cubic strontium osmium oxide Sr2Os2O7 (Fd-3m) / HSE06 / computed bandgap energy 1.0 eV
hexagonal rhenium iridium nitride Re3IrN (P-6m2) / r2SCAN / computed bandgap energy 0.0 eV
cubic cesium strontium silicide Cs2SrSi4 (P213) / HSE06 / computed smallest valence-to-conduction band separation at the same k-point 2.39 eV / computed SOC-corrected band gap 2.35 eV
V2C (P-3m1) / r2SCAN / formation energy from the elements -0.6 eV/atom; vs expt.: V2C (phase not stated): formation enthalpy = -35.4 kcal/mol (298 K)
rhombohedral barium calcium palladium oxide BaCaPd2O5 (R3) / r2SCAN / magnetization M 0.0 μ_B/atom
monoclinic sodium nickel aluminum oxide Na9Ni7Al12O36 (C2/m) / r2SCAN / compression modulus 96 GPa
rhombohedral lithium manganese oxide Li5Mn7O16 (R3) / r2SCAN+U / magnetization M 0.6 μ_B/atom
Ag2Cu2O2(SeO3) (P21/m) / r2SCAN+rVV10 / mean atomic volume 14 Å³/atom
orthorhombic copper chromium oxide CuCrO4 (Cmcm) / r2SCAN / compression modulus 82 GPa
Ba4CuO4 (Cm) / r2SCAN / magnetization M 0.0 μ_B/atom
triclinic zinc gallium sulfide ZnGa2S4 (P-1) / HSE06 / computed bandgap energy 3.0 eV
hexagonal scandium iron germanide ScFeGe (P-62m) / r2SCAN / compression modulus 111 GPa